Simulation summary

Compound & Space group & System & Method & Remark & Result & experiment \\
\hline
Sr2SbI & R-3m & - & PET-OMAD-S (machine-learned potential) & - & C$_{44}$ 14.09 GPa; ν$_H$ 0.235; longitudinal acoustic velocity (polycrystalline average) 2.913 km s⁻¹; v$_t$ (polycrystal) 1.714 km s⁻¹; Debye temperature (elastic) 167.9 K & - \\
CuSiSO$_2$ & No. 26 & under an applied pressure of 1 GPa & PBEsol+D3 & doubtful: the run may have ended in a false, metastable or unconverged electronic or spin state & total magnetic moment per atom 0.00 μB per atom & - \\
SnCu$_2$Sb & No. 166 & at the lattice parameters of Au$_2$SnSb & DFT-PBEsol & - & (ρλ)_ab 8.290 10⁻¹⁶ Ω m²; product of resistivity and electron mean free path along the c direction 13.08 10⁻¹⁶ Ω m² & - \\
AgCu2AsTe4 & I-42m & +1.6% biaxial strain in the (001) plane & DFT (r2SCAN) & - & mean atomic volume 28.3 A^3/atom & - \\
InCu$_7$ & No. 225 & at the lattice parameters of Pt$_7$In & DFT (r2SCAN) & - & electron-phonon coupling constant λ 0.679; electron mean free path at 300 K 6.815 nm & - \\
tetragonal Al1 Ga1 In2 P4 & No. 82 & - & DFT (LDA) & - & computed E$_g$ 1.46 eV & Al0.25Ga0.25In0.5P (alloy, F-43m): band gap = 2.25 eV (disordered alloy, at direct-indirect crossover composition) \\
In$_2$NaCsSi$_2$ & No. 99 & - & GAM & - & mean atomic volume 31.4 A^3/atom & - \\
ScNaS$_2$O$_8$ & No. 164 & - & DFT (r2SCAN) & - & formation energy -2.15 eV/atom & - \\